First-principles data

According to r²SCAN, tetragonal VCo6Si (No. 123) has a formation energy of -0.08 eV/atom.

At the r²SCAN+rVV10 level, Hg3PuSe2Cl6 (C2/m) shows a formation energy of -1.19 eV/atom.

At the r²SCAN level, orthorhombic MnNiPdPt (No. 47) shows a formation energy of -0.37 eV/atom.

According to r²SCAN, Ca3Mg2Ag7 (R-3m) has a formation energy of -0.23 eV/atom.

According to r²SCAN+rVV10, triclinic Na2HgPdCl6 (No. 1) has a formation energy of -1.29 eV/atom.

According to r²SCAN, Mg3Rh4Si (R-3m) has a formation energy of -0.70 eV/atom.

According to r²SCAN, La4CoTe (C2/c) has a formation energy of -0.54 eV/atom.

According to r²SCAN+rVV10, orthorhombic RbPbPaS4 (No. 74) has a formation energy of -1.41 eV/atom.

At the r²SCAN level, CoAgZn6 (P4/mmm) shows a formation energy of 0.00 eV/atom.

At the r²SCAN level, orthorhombic BaNi2In (No. 63) shows a formation energy of -0.18 eV/atom.

At the r²SCAN level, rhombohedral SrMgPtAg (No. 160) shows a formation energy of -0.57 eV/atom.

At the r²SCAN level, orthorhombic Ca2Ru2Rh3B4 (No. 69) shows a formation energy of -0.58 eV/atom.